| crystal | symmetry | system | theory | remark | root-mean-square displacement of the atoms from their lattice sites [Å] | largest principal strain against the perfect crystal at equal volume (in any cell, uncertain by up to 2 points) [%] |
|---|---|---|---|---|---|---|
| Cu (copper) | Fm-3m, No. 225 | random distribution of I on the Cu sublattice, c = 2.9/100 per lattice site | PBEsol | - | 0.14 | 0.7 |
| Al3Ni2 | P-3m1, No. 164 | random distribution of C on the Ni sublattice, Ni-site fraction 15%, overall site fraction 6.0/100 | PBEsol | many defects may have changed form on relaxing; a cell changed shape, which a film might not allow | 0.29 | 3.7 |
| Ru | P63/mmc | randomly placed Ag atoms on Ru sites, 12.0 per 100 lattice sites | PBEsol | - | 0.06 | 0.6 |